At the r²SCAN level, Au-197 Moessbauer spectrometry of Mg5Pt4Au [P4/mmm, #123] shows a QS(Au) of 1.07 mm/s, an electric field gradient Vzz at Au of 10.1 ×10²¹ V/m² and an EFG asymmetry (Au) of 0.00.

At the r²SCAN level, the 197Au Mössbauer spectrum of Ba5Rh2Au2 [Cmce] shows a QS(Au) of -0.84 mm/s, an electric field gradient Vzz at Au of -7.90 ×10²¹ V/m² and an EFG asymmetry (Au) of 0.15.

According to r²SCAN, Au-197 Moessbauer spectrometry of Rb2AuF4 [P4/mmm, #123] has a QS(Au) of 2.41 mm/s, an electric field gradient Vzz at Au of 22.7 ×10²¹ V/m² and an EFG asymmetry (Au) of 0.00.

At the r²SCAN level, Au-197 Moessbauer spectrometry of Ag9Au4Zn11 [Cmmm, #65] shows a QS(Au) of 0.57 mm/s, an electric field gradient Vzz at Au of 5.15 ×10²¹ V/m² and an EFG asymmetry (Au) of 0.48.

At the r²SCAN level, Au-197 Moessbauer spectrometry of Mg6Pd5Au [Cmmm, #65] shows a QS(Au) of 0.10 mm/s.

According to r²SCAN, the 197Au Mössbauer spectrum of Zr3Rh2Au [P4/mmm] has a QS(Au) of -0.12 mm/s, an electric field gradient Vzz at Au of -1.12 ×10²¹ V/m² and an EFG asymmetry (Au) of 0.00.

At the r²SCAN level, Ir-193 Moessbauer spectrometry of Ca2Ir2P [C2/c, #15] shows a QS(Ir) of -6.55 mm/s, an electric field gradient Vzz at Ir of -37.8 ×10²¹ V/m² and an EFG asymmetry (Ir) of 0.89.

According to r²SCAN, Au-197 Moessbauer spectrometry of Sc2TiAuO [P4/mmm, #123] has a QS(Au) of 0.64 mm/s, an electric field gradient Vzz at Au of 6.04 ×10²¹ V/m² and an EFG asymmetry (Au) of 0.00.

At the r²SCAN level, the 193Ir Mössbauer spectrum of Y3Mg2RhIr2Zn [Amm2] shows a QS(Ir) of 2.47 mm/s, an electric field gradient Vzz at Ir of 15.4 ×10²¹ V/m² and an EFG asymmetry (Ir) of 0.47.

At the r²SCAN level, Au-197 Moessbauer spectrometry of PdAuZn4 [C2/m, #12] shows a QS(Au) of 0.52 mm/s, an electric field gradient Vzz at Au of 4.38 ×10²¹ V/m² and an EFG asymmetry (Au) of 0.84.

At the r2SCAN+rVV10 level, the 193Ir Mössbauer spectrum of Th2IrI2 [C2/m] shows a QS(Ir) of 3.45 mm/s, an electric field gradient Vzz at Ir of 19.6 ×10²¹ V/m² and an EFG asymmetry (Ir) of 0.95.

According to r²SCAN, the 197Au Mössbauer spectrum of Y6Mg5Au [Cmmm] has a QS(Au) of 0.65 mm/s, an electric field gradient Vzz at Au of 5.29 ×10²¹ V/m² and an EFG asymmetry (Au) of 1.

According to r2SCAN+rVV10, Au-197 Moessbauer spectrometry of AuSn5Te4 [I4/mmm, #139] has a QS(Au) of -1.08 mm/s, an electric field gradient Vzz at Au of -10.2 ×10²¹ V/m² and an EFG asymmetry (Au) of 0.00.

At the r²SCAN level, the 197Au Mössbauer spectrum of Au2ZnGa [P4/mmm] shows a QS(Au) of -1.73 mm/s, an electric field gradient Vzz at Au of -16.4 ×10²¹ V/m² and an EFG asymmetry (Au) of 0.00.

According to r²SCAN, the 193Ir Mössbauer spectrum of La6Ru2Ir [C2/m] has a QS(Ir) of 5.00 mm/s, an electric field gradient Vzz at Ir of 29.0 ×10²¹ V/m² and an EFG asymmetry (Ir) of 0.87.

At the r²SCAN level, Ir-193 Moessbauer spectrometry of In7IrVO8 [F-43m, #216] shows a QS(Ir) of 0.49 mm/s, an electric field gradient Vzz at Ir of 3.17 ×10²¹ V/m² and an EFG asymmetry (Ir) of 0.01.

At the r²SCAN level, Ir-193 Moessbauer spectrometry of La2Ni3IrSi4 [P-4m2, #115] shows a QS(Ir) of -1.42 mm/s, an electric field gradient Vzz at Ir of -9.19 ×10²¹ V/m² and an EFG asymmetry (Ir) of 0.00.

At the r²SCAN level, Ir-193 Moessbauer spectrometry of Rh9Ir2Pd [P4/mmm, #123] shows a QS(Ir) of -0.21 mm/s.

At the r²SCAN level, the 197Au Mössbauer spectrum of Y2Au2Zn [P4/mbm] shows a QS(Au) of 2.04 mm/s, an electric field gradient Vzz at Au of 19.2 ×10²¹ V/m² and an EFG asymmetry (Au) of 0.06.

According to r²SCAN, Ir-193 Moessbauer spectrometry of Ba2Ir2Ga5 [P4/mmm, #123] has a QS(Ir) of 1.70 mm/s, an electric field gradient Vzz at Ir of 11.0 ×10²¹ V/m² and an EFG asymmetry (Ir) of 0.00.

At the r²SCAN level, Ir-193 Moessbauer spectrometry of V2Ru3Ir3 [P-6m2, #187] shows a QS(Ir) of -0.65 mm/s, an electric field gradient Vzz at Ir of -4.21 ×10²¹ V/m² and an EFG asymmetry (Ir) of 0.20.

According to r²SCAN, the 197Au Mössbauer spectrum of PdAuF5 [C2/c] has a QS(Au) of -1.27 mm/s, an electric field gradient Vzz at Au of -10.8 ×10²¹ V/m² and an EFG asymmetry (Au) of 0.83.

According to r²SCAN, Ir-193 Moessbauer spectrometry of Sc5Ir2In4 [Pbam, #55] has a QS(Ir) of 3.94 mm/s, an electric field gradient Vzz at Ir of 24.1 ×10²¹ V/m² and an EFG asymmetry (Ir) of 0.61.

According to r²SCAN, Au-197 Moessbauer spectrometry of BaAuZnGe2 [I-4m2, #119] has a QS(Au) of -0.80 mm/s, an electric field gradient Vzz at Au of -7.52 ×10²¹ V/m² and an EFG asymmetry (Au) of 0.00.

According to r²SCAN, Au-197 Moessbauer spectrometry of AuRhSe4 [C2/m, #12] has a QS(Au) of -4.51 mm/s, an electric field gradient Vzz at Au of -42.5 ×10²¹ V/m² and an EFG asymmetry (Au) of 0.04.

According to r2SCAN+rVV10, Au-197 Moessbauer spectrometry of BaLaAuSe2S [Cmcm, #63] has a QS(Au) of -0.84 mm/s, an electric field gradient Vzz at Au of -7.49 ×10²¹ V/m² and an EFG asymmetry (Au) of 0.59.

At the r²SCAN level, Ir-193 Moessbauer spectrometry of GeIrS [P2_1/c, #14] shows a QS(Ir) of 2.65 mm/s, an electric field gradient Vzz at Ir of 17.0 ×10²¹ V/m² and an EFG asymmetry (Ir) of 0.27.

According to r²SCAN, Au-197 Moessbauer spectrometry of AgAu2Zn [Immm, #71] has a QS(Au) of -0.79 mm/s, an electric field gradient Vzz at Au of -7.03 ×10²¹ V/m² and an EFG asymmetry (Au) of 0.59.

According to r²SCAN, Au-197 Moessbauer spectrometry of CuAuIn2 [Amm2, #38] has a QS(Au) of 1.94 mm/s, an electric field gradient Vzz at Au of 18.3 ×10²¹ V/m² and an EFG asymmetry (Au) of 0.10.

At the r²SCAN level, Ir-193 Moessbauer spectrometry of Co2Rh5Ir2 [C2/m, #12] shows a QS(Ir) of 0.55 mm/s, an electric field gradient Vzz at Ir of 3.57 ×10²¹ V/m² and an EFG asymmetry (Ir) of 0.13.

According to r2SCAN+rVV10, Au-197 Moessbauer spectrometry of LiAuI6 [P-1, #2] has a QS(Au) of 0.84 mm/s, an electric field gradient Vzz at Au of 7.55 ×10²¹ V/m² and an EFG asymmetry (Au) of 0.56.

At the r²SCAN level, Ir-193 Moessbauer spectrometry of Ni3IrGa [P2_1/c, #14] shows a QS(Ir) of 1.17 mm/s, an electric field gradient Vzz at Ir of 7.03 ×10²¹ V/m² and an EFG asymmetry (Ir) of 0.71.